At the HISS level, O-deficient site (V_O) with added F close to the a-ZrO$_{2}$/a-Al$_{2}$O$_{3}$ interface (0.1 angstroms inside the Al$_{2}$O$_{3}$ (amorphous) from interface 1) (remark: one site in one model; the same calculation in HSE06 missed its lab check) shows a Fermi level above the amorphous ZrO$_{2}$ VBM at which charge states +2 and +1 have equal formation energy of 1.03 eV.